Calculated properties

reaction Ti(CH2)* → Ti* + CH2* on Si-terminated C49-TiSi2(021) (axes a < c < b)
functional: harmonic transition-state theory on r2SCAN+rVV10//rev-vdW-DF2
remark: the same calculation in rev-vdW-DF2 missed its lab check on barriers; the saddle has no imaginary mode on a rigid slab; an earlier saddle may be higher
log10(k1/s⁻¹), forward step, T = 200 °C: 8.5
log10(k1/s⁻¹), forward step, T = 300 °C: 9.2
log10(k1/s⁻¹), forward step, T = 400 °C: 9.8
log10(k_rev/s⁻¹) at 300 °C, per site at unit coverages: 9.3

the reaction N(CH3)2* → CH3NCH2* + H* on Si-terminated IrSi(011) (axes b < a < c)
functional: rev-vdW-DF2
remark: not checked against measurements
ΔE of reaction with adsorbates at infinite separation: 0.29 eV

MoF5 adsorbed on Mo(110) precovered with 7.1 F per nm², 1.12 nm² cell
functional: rev-vdW-DF2
remark: the layer rearranges into a higher form than its reference, and a lower one may exist; it may split as it lands
shortest bond between an Mo atom of the adsorbate and an Mo atom of the surface: 2.64 Å
d(F_ads–Mo_surf), shortest: 2.12 Å
r_max(Mo–F), adsorbate-internal bonds: 2.04 Å

dissociation of CCl2Br2 into CClBr2 and Cl in the gas phase
functional: PBE0-D3(BJ)//ωB97X-D3(BJ)
remark: not checked against measurements
bond dissociation energy at 0 K: 2.79 eV

LuCu4Al8 (space group No. 139), r2SCAN structure
functional: DFT (PBEsol)
areal ballistic conductance for transport normal to the (001) plane: 0.470 ×10¹⁵ S/m²
areal ballistic conductance for transport normal to the (100) plane: 0.421 ×10¹⁵ S/m²
areal ballistic conductance for transport normal to the (110) plane: 0.450 ×10¹⁵ S/m²
areal ballistic conductance for transport normal to the (101) plane: 0.451 ×10¹⁵ S/m²
areal ballistic conductance for transport normal to the (111) plane: 0.444 ×10¹⁵ S/m²

organosilicate glass (SiCOH) with CH3/Si = 2/3 (Si27C18O45H54 model), reaction Si-CH3 + NH3 → Si-NH2 + CH4 of one molecule with one Si-CH3 bond, at one 1.84 Å bond picked as typical, with the attacked Si bonded to 3 O and 1 C, and the leaving C to 3 H and 1 Si at angles of 109°, 111° and 113° to the bond
functional: r2SCAN+rVV10
remark: barely checked against measurements; the glass is a bond-switching model; probably about 0.2 eV too low, to judge by coupled cluster on molecules
energy of the transition state with respect to the separated reactants (free molecule and glass): 2.25 eV
activation barrier ΔE‡ referenced to the molecule's most stable precursor state at the bond: 2.56 eV

gas-phase dissociative ionization e⁻ + SiMe3(NEtMe) → SiMe2(NEtMe) + CH3⁺ + 2 e⁻
functional: ωB97M-V//ωB97X-D3(BJ)
remark: not checked against measurements
0 K thermochemical limit for the reaction: 13.67 eV

amorphous In-Ga-Zn oxide (In:Ga:Zn = 2:3:1), O atom (bonded to 2 In and 1 Ga; 2.12 Å from the defect) at an O vacancy (charge +2; the missing O was bonded to 1 In and 2 Ga; nearest metals In at 2.2 Å, Ga at 2.2 Å, Ga at 2.3 Å, In at 3.4 Å and Zn at 3.4 Å)
functional: HSE06 on r2SCAN geometries
remark: such values missed their lab check; a learned potential made the glass
¹⁷O quadrupolar coupling constant C_Q: 5.98 MHz